DFT results

LaCoF7 [P21/c] by r²SCAN+U shifted to the HSE06 gap => b-axis refractive index at 589 nm 1.70, 589 nm refractive index for polarization 14° off the c-axis 1.71, index of refraction at 589 nm along a principal axis tilted 15° from a 1.74